Computed values

Q: What does transition-state theory on ωB97M-V//r2SCAN+rVV10 give for the reaction O-H* + HfCp2Cl2 → O-Hf(C5H5)2Cl* + HCl (HfCp2Cl2 = dichlorobis(cyclopentadienyl)hafnium) on a-Ta2O5 with a surface OH coverage of 4.7 per nm² (A = 1.27 nm², P = 10 Pa) (remark: r2SCAN+rVV10 missed its lab check on sticking probabilities; one patch of a glass that a learned potential made; the slab has a lower form; with estimated vibrations)?
A: The log10 of the net rate per site in s⁻¹, ignoring competing reactions (150 °C) is 2.7, the log10 of the net rate per site in s⁻¹, ignoring competing reactions (250 °C) is 3.8, the log10 of the net rate per site in s⁻¹, ignoring competing reactions (350 °C) is 3.3 and the log10 of the net rate per site in s⁻¹, ignoring competing reactions (450 °C) is 2.5.

Q: What does r2SCAN ΔSCF give for a Ga atom (neighbours O at 1.83, 1.87 and 1.95 Å; H at 1.53 Å; nearest metal Zn at 2.78 Å; 1.53 Å from the defect) at an O vacancy holding one H (charge -1; as H on metal; the missing O was bonded to 1 Ga and 2 Zn; nearest metals Zn at 1.6 Å, Ga at 1.6 Å, Zn at 2.2 Å, Zn at 2.6 Å and In at 3.3 Å) in amorphous In-Ga-Zn-O (In:Ga:Zn = 2:1:1) (remark: not checked against measurements; a learned potential made the glass; the structure isn't a minimum in HSE06; it may ionize in a larger cell; metals trap two of the electrons, and in HSE06 such forms are almost never as stable as charge +1; without the cell's charged background, about 0.2 eV higher per unit of positive charge)?
A: The core-level Ga 2p binding-energy shift (relative to its element's mean in the defect-free film) is 0.22 eV.

Q: What does harmonic transition-state theory on optB88-vdW//rev-vdW-DF2 give for the reaction CH2C(CH2)NCHC* → CH2C(CH2)N* + CHC* on Ni-terminated δ-Ni2Si(100) (axes b < a < c) (remark: the same calculation in rev-vdW-DF2 missed its lab check on barriers)?
A: The log10 of the backward rate constant in s⁻¹ (300 °C, per site at unit coverages) is 2.2.

Q: What does ωB97M-V/SMD//B3LYP-D4 give for the third transition state in the aqueous cleavage of the Si-Si bond of Si(OH)2-Si on an edge of a ten-atom cage cut from silicon and capped with H, as on a (100) face (a cluster model of silicon) by HF (3 further explicit waters, etchant at 1 mol/L, associative path; at this point: 2 H transfers)?
A: The intrinsic atomic orbital charge on the central Si is 1.61 e and the intrinsic atomic orbital charge on the leaving Si is -0.23 e.